First-principles data

Crystal; Case; Functional; Remark; Result
CCHCH₂CCCHCHC(ads) → CCH₂CHC(ads) + CCHCHC(ads) on Ir(111); -; r2SCAN+rVV10//rev-vdW-DF2; not checked against measurements; reaction energy (each species adsorbed separately) -0.23 eV
reaction NiCl₂* + SiH₃* → NiCl* + SiH₃Cl* on the Ni/Si-terminated NiSi(111) surface; -; rev-vdW-DF2; this method puts whole depositions too far uphill; reaction energy (each species adsorbed separately) 0.58 eV
Si(110) at 1 ML H coverage (one H on every top-layer Si); reaction Si-H* + SnCl4 → Si-SnCl3* + HCl, slab cell with a surface area of 1.25 nm²; rev-vdW-DF2//r2SCAN+rVV10; not checked against measurements; "reaction energy (from the separated reactants to the adsorbed products) -0.40 eV; reaction energy (from the separated reactants to the separated products) -0.14 eV; desorption energy of the gaseous product 0.26 eV"
otherwise H-covered 4H-SiC(0001) with bilayer steps; reaction AlCl3(g) → AlCl2* + Cl* (dissociative adsorption) at two neighbouring atoms of a step's edge (bare C and bare C), 2.62 nm² cell; RPBE//r2SCAN+rVV10; not checked against measurements; reaction energy (from the separated reactants to the product) -0.49 eV
reaction TiCpCl3* → TiCpCl2* + Cl* on Si-terminated C54-TiSi2(111); -; optB88-vdW//rev-vdW-DF2; this method puts whole depositions too far uphill; reaction energy (each species adsorbed separately) -0.19 eV
CH₂NH₂* ⟶ CHNH₂* + H* at the Si-terminated (011) facet of IrSi (lattice constants b < a < c); -; RPBE//rev-vdW-DF2; not checked against measurements; reaction energy (each species adsorbed separately) 0.34 eV
CCHCHCHCO(ads) → CHCHCHC(ads) + CO(ads) on Rh(211); -; rev-vdW-DF2; not checked against measurements; reaction energy (each species adsorbed separately) -0.56 eV
Cu₂O(100) model of the Cu native oxide, with 5.6 bridging OH sites per nm²; "reaction Hf(OtBu)4 → Hf(OtBu)3* + OtBu* (with further changes of bonds; Hf(OtBu)4 = tetrakis(tert-butoxo)hafnium), slab cell with a surface area of 1.43 nm²"; rev-vdW-DF2//r2SCAN+rVV10; "not checked against measurements; other bonds change too"; reaction energy (from the separated reactants to the adsorbed products, with the surface annealed) -0.95 eV
CH₃CH(CH₃)NCHCO(ads) → CH₃CH(CH₃)NCH(ads) + CO(ads) on Ni(111); -; r2SCAN+rVV10//rev-vdW-DF2; not checked against measurements; reaction energy (each species adsorbed separately) -0.85 eV
surface reaction MoO(OH)Br₂_ads → MoO₂Br₂_ads + H_ads on single-crystal Mo(111); -; r2SCAN+rVV10//rev-vdW-DF2; this method puts whole depositions too far uphill; reaction energy (each species adsorbed separately) -0.93 eV
amorphous HfO2 with 6.7 OH per nm²; "reaction [I]* + HfCl4 → Cl* + [I]HfCl3* at a full inhibitor layer of iodoethane (bound by EtI → C2H5* + I*; 1.7 per nm²), less one molecule per cell,, 1.19 nm² cell"; optB88-vdW//r2SCAN+rVV10; "not checked against measurements; in the adsorbed product the ligand only bridges to the surface; one patch of a glass that a learned potential made"; reaction energy (from the separated reactants to the adsorbed products) -1.73 eV
clean W(110); "reaction CoCp(CO)2 → C7H4CoO2* + H* (by C-H scission; CoCp(CO)2 = dicarbonyl(cyclopentadienyl)cobalt), slab cell with a surface area of 1.13 nm²"; r2SCAN+rVV10; not checked against measurements; reaction energy (from the separated reactants to the adsorbed products) -5.31 eV
CH₃C(C)CH₂_ads → CH₃C(C)CH_ads + H_ads on aluminum-terminated Al₃Ti(110); -; RPBE//rev-vdW-DF2; not checked against measurements; reaction energy (each species adsorbed separately) 0.13 eV
a-Si₃N₄ with 4.3 NH₂/nm² and 4.3 NH/nm²; reaction Co(CO)3(NO) → Co(CO)2(NO)* + CO, slab cell with a surface area of 1.16 nm²; optB88-vdW//r2SCAN+rVV10; "not checked against measurements; its edge-sharing tetrahedra may be unusually reactive; one patch of a glass that a learned potential made; the slab has a lower form"; "reaction energy (from the separated reactants to the adsorbed products) -0.10 eV; reaction energy (from the separated reactants to the separated products) 0.17 eV; desorption energy of the gaseous product 0.27 eV"
NiCl₂* -> NiCl* + Cl* on δ-Ni₂Si(100) with Ni termination, in the b < a < c setting; -; rev-vdW-DF2; this method puts whole depositions too far uphill; reaction energy (each species adsorbed separately) -0.18 eV
otherwise bare InP(001)-(2×4) with surface heterodimers; reaction H* + H* → H2(g) (recombinative desorption) at the two atoms of one dimer (In-H and P-H), lateral cell area of 2.77 nm²; HSE06-D3(BJ)//r2SCAN+rVV10; not checked against measurements; "reaction energy (to the separated products) 0.41 eV; reaction energy (to the adsorbed products, before desorption) 0.34 eV; desorption energy of the gaseous product 0.07 eV"
decomposition of surface-bound SiC to surface-bound carbon and silicon atoms on aluminum/scandium-terminated Al₃Sc(111); -; optB88-vdW//rev-vdW-DF2; "not checked against measurements; an adsorbed atom has sunk below the surface"; reaction energy (each species adsorbed separately) -0.91 eV
carbon-depositing step CCHC(C)O* → CCHCO* + C* on the (10-15) face of ruthenium; -; RPBE//rev-vdW-DF2; not checked against measurements; reaction energy (each species adsorbed separately) 0.23 eV
reaction C2H6* → 2 CH3* on Si-terminated MnP-type RhSi(011) (axes b < a < c); -; r2SCAN+rVV10//rev-vdW-DF2; not checked against measurements; reaction energy (each species adsorbed separately) -0.98 eV
CH₃CH(CH₃)CH₃(ads) → CH₃C(CH₃)CH₃(ads) + H(ads) on Si-terminated tetragonal WSi₂(112); -; rev-vdW-DF2; not checked against measurements; reaction energy (each species adsorbed separately) -0.85 eV
the reaction Al(N(CH3)3)* → Al* + N(CH3)3* on Al/Ir-terminated IrAl(110); -; RPBE//rev-vdW-DF2; this method puts whole depositions too far uphill; reaction energy (each species adsorbed separately) 0.79 eV
OSG (SiCOH) with two methyl groups per three Si atoms (modeled as Si₂₇C₁₈O₄₅H₅₄); reaction Si-O + H2 → Si-H + H-O of one molecule with one Si-O bond, one representative site, d(Si–O) = 1.64 Å, ∠Si–O–Si = 138°, attacked Si bound to 3 O + 1 C, leaving O to 2 Si; PBE0-D3(BJ) on r2SCAN+rVV10 geometries; "the same calculation in r2SCAN+rVV10 missed its lab check on reaction energies; the glass is a bond-switching model"; reaction energy (from the free gas and the empty glass, negative if favourable) 1.08 eV
reaction Cu(cod)* → Cu* + cod* on Al-terminated θ-CuAl2(001); cod: 1,5-cyclooctadiene; rev-vdW-DF2; "this method puts whole depositions too far uphill; the surface itself rearranges"; reaction energy (each species adsorbed separately) 0.14 eV
CH₂NH* → CH₂N* + H* on N/Ti-terminated TiN(100); -; r2SCAN+rVV10//rev-vdW-DF2; not checked against measurements; reaction energy (each species adsorbed separately) 0.51 eV